Calculated properties

When alpha-quartz SiO2 (P3221) is calculated with DFT (PBEsol), the energy relative to the Cc phase is 1.50 meV/atom.